* zirconium carbide (ZrC) (Fm-3m), with the lattice vectors of TaC: PET-OMat-S (machine-learned potential) bulk modulus 388 GPa [measured: unstrained ZrC (rock salt, Fm-3m): bulk modulus = 223 GPa (single crystal, from measured single-crystal elastic constants)]
* anatase (titanium dioxide), under biaxial strain of -1% in the (110) plane: GFN1-xTB (tight binding) (remark: doubtful) mean electron mass 1.03 electron masses [measured: unstrained TiO2 (anatase, I41/amd): electron mass = 1 m_e (single crystal)]
* BiVSe4 (Cm), at 2 GPa: LDA density of states within about 0.2 eV of the Fermi level 0.552 states/eV per atom, largest spin moment on one atom 0.000 μB
* Ba2CuTe3 (P-6), at 8 GPa: PBEsol volume 33.8 Å³ per atom